r2SCAN predicts that a Σ3(111) grain boundary in Mo with C in hole 1 has a segregation energy per defect of -2.16 eV, an excess volume of 0.450 Å and a specific resistance of 1.034 fΩ m².
PET-MAD (a learned potential) predicts that the Cu Σ7(123) GB with interstitial S at site 2 has a segregation energy per defect of -0.665 eV, a boundary energy of 0.478 J/m² and an excess volume of 0.867 Å.
PET-MAD (a learned potential, grain ang: 18, relaxed ang: 12) predicts that the Ir Σ11(113) grain boundary with H at interstitial sites 1 and 2 has a segregation energy per defect of -0.328 eV, a boundary energy of -0.391 J/m² and an excess volume of 0.543 Å.
r2SCAN (VASP, on a learned potential's structure, coarse mesh) predicts that a (11-21) grain boundary in ruthenium with sulfur occupying interstice 1 and replacing the host atoms at the spacious and compressed sites has a segregation energy per defect of -2.00 eV and a boundary energy of -3.58 J/m².
PET-MAD (a learned potential) predicts that a (10-11) grain boundary in Ru with C in hole 1 and C in hole 3 has a segregation energy per defect of -0.236 eV, a boundary energy of -0.176 J/m² and an excess volume of 1.01 Å.
PET-MAD (a learned potential) predicts that a Σ11(113) coincidence-site-lattice boundary in copper hosting carbon in interstitial cavity 1 (cell size ×2) has a segregation energy per defect of -0.676 eV and an excess volume of 0.264 Å.
PET-MAD (a learned potential) predicts that a Σ13(510) grain boundary in W, second form, with B in hole 1 has a segregation energy per defect of -3.57 eV and an excess volume of 0.314 Å.
PET-MAD (a learned potential) predicts that a Σ9(114) Cu grain boundary with the atoms at the expanded site and the compressed site removed has a segregation energy per defect of -0.409 eV and an excess volume of 0.554 Å.
r2SCAN predicts that a Σ3(112) boundary in iridium containing an interstitial sulfur impurity at site 1 has a segregation energy per defect of -0.952 eV, a boundary energy of 0.105 J/m², an excess volume of 0.875 Å and a specific resistance of 0.8458 fΩ m².
PET-MAD (a learned potential) gives a (20-21) grain boundary in Ru with O in hole 1 and C in hole 3 and O for its roomy atom a segregation energy per defect of -1.17 eV and an excess volume of 1.12 Å.
r2SCAN (VASP, on a learned potential's structure, coarse mesh) gives a (20-23) grain boundary in Ru with O in hole 1 and O in hole 3 a segregation energy per defect of -1.55 eV.
r2SCAN gives a Σ27(552) grain boundary in Mo with its roomy atom taken out and S for its tight atom a segregation energy per defect of -2.02 eV, an excess volume of 1.03 Å and a specific resistance of 1.072 fΩ m².
PET-MAD (a learned potential) predicts that a Σ5(210) grain boundary in Rh with B for its tight atom has a segregation energy per defect of -1.05 eV and an excess volume of 0.564 Å.
PET-MAD (a learned potential) predicts that the O-doped Cu Σ9(221) grain boundary (interstitial site 3) has a segregation energy per defect of -0.841 eV and an excess volume of 0.436 Å.
r2SCAN gives the Cu Σ5(210) GB with B and H interstitials at sites 1 and 3, respectively a segregation energy per defect of -0.795 eV, a boundary energy of -0.775 J/m², an excess volume of 0.689 Å and a specific resistance of 0.5391 fΩ m².
r2SCAN (our DFT code, relaxing) predicts that a Σ19(331) boundary in copper with silicon occupying interstitial position 1 has a segregation energy per defect of -0.0944 eV, a boundary energy of 0.812 J/m², an excess volume of 1.10 Å and a specific resistance of 0.5264 fΩ m².